* gaseous AsMe2(vinyl): PBE0-D3(BJ) shortest As-C distance (centre to ligand) 1.940 Å, longest As-C distance (centre to ligand) 1.965 Å, intrinsic atomic orbital charge on the central As 0.56 e, Bader charge on the central As 0.93 e